Computed values

## MoO2Br2* → MoO2Br* + Br* on Mo(110) precovered with 10.7 NH/nm², periodic surface cell of 1.12 square nanometres
rev-vdW-DF2 results
remark: this method missed its lab check on clean surfaces' barriers; the layer rearranges into a higher form than its reference, and a lower one may exist; the barrier may be far too high, as the path may not begin at the reactant's lowest pose; the saddle has no imaginary mode on a rigid slab
E_TS − E_IS, with the adsorbed reactant as initial state: 0.85 eV

## reaction Ru(cymene)* → Ru(cyclo[C(C(CH3)2)CHCHC(CH3)CHCH])* + H* on Ru(10-11), cymene: p-cymene
RPBE//rev-vdW-DF2 results
E_TS − E_IS, with the adsorbed reactant as initial state: 1.06 eV